According to r²SCAN+rVV10, a surface O atom (bonded to H and 3 In; 0.7 Å below the adsorbate-free surface's top heavy atom) beside reacted HCl (split into Cl (on In) and H (on O)) on fluorinated bixbyite In2O3(111) with a bridging fluorine density of 3.4 × 10¹⁴ cm⁻² (coverage 0.56 per nm²) (remark: other products may be lower) has an oxygen–hydrogen bond length of 0.97 Å, a d_min(O–In) of 2.28 Å and a d_max(O–In) of 2.30 Å. According to r²SCAN+rVV10, an O atom (bonded to H and C, and to Si of the surface) of intact adsorbed EtOH on clean 4H-SiC(11-20) surface (coverage 0.93 per nm²) (remark: at best metastable, as a reacted form is lower) has an oxygen–hydrogen bond length of 1.02 Å, an oxygen–carbon bond length of 1.47 Å, a bond length between adsorbate O and surface Si of 1.82 Å and a z − z(top heavy atom of the adsorbate-free surface) of 1.3 Å. At the r²SCAN+rVV10 level, an O atom (in C2HF3O2; bonded to H and C; accepting an H bond from O) of reacted CF3COOH (inserted into a surface Si-N bond) on a-Si2N2O whose surface holds 1.7 NH2, 3.4 OH and 3.4 NH per nm² (coverage 0.85 per nm²) (remark: one small patch, and a learned potential made the glass; the surface is metastable, as it has a lower form; other products may be lower) shows an oxygen–hydrogen bond length of 0.97 Å, an oxygen–carbon bond length of 1.40 Å, a H···A hydrogen-bond length (accepted from O) of 1.83 Å and a z − z(top heavy atom of the adsorbate-free surface) of 0.4 Å.